First-principles data

* TaCs2Cl6 (Fm-3m, cubic): r²SCAN+rVV10 and HSE06 frequency of the highest polar LO mode 317 cm-1
* CuZrSiP (P4/nmm, tetragonal): HSE06 with spin–orbit coupling intrinsic σ/τ along the a axis at room temperature 310 ×10¹⁸ per Ω m s, intrinsic σ/τ along the a axis at 600 K 300 ×10¹⁸ per Ω m s, intrinsic σ/τ along the a axis at 900 K 300 ×10¹⁸ per Ω m s, relaxation-time-normalized electrical conductivity of the undoped crystal parallel to the c axis at room temperature 97 ×10¹⁸ per Ω m s, relaxation-time-normalized electrical conductivity of the undoped crystal parallel to the c axis at 600 K 97 ×10¹⁸ per Ω m s, relaxation-time-normalized electrical conductivity of the undoped crystal parallel to the c axis at 900 K 99 ×10¹⁸ per Ω m s
* V2H (I41/amd, tetragonal): r²SCAN median phonon energy weighted by contribution to the resistivity at 77 K 21 meV
* WNbSr2N5 (Cmc21, orthorhombic), absolute temperature 300 K: r²SCAN median mean free path of heat-carrying phonons 20 nm, v_median of heat-carrying phonons 2.5 km s⁻¹, median lifetime of heat-carrying phonons 7.7 ps